DFT results

LaCmO$_2$Br$_2$ [P4mm]; r2SCAN+rVV10; calculated band gap: 4.14 eV
TiV$_{15}$O$_{24}$(011) [P1], top layer 4 O, then TiV$_3$; DFT-r2SCAN; work function: 3.81 eV
LiNbO3-type ZnSnO$_3$, $\mathrm{V_{O}}$ center; DD-RSH-CAM (remark: further charges may be stable); transition level above valence band (+2/0): 3.51 eV; transition level below conduction band (+2/0): 0.86 eV
AgAlGe$_2$O$_6$(110) [C2/c], top layer O, then Ag, from the bulk band edges; DFT-HSE06; ionization energy: 8.99 eV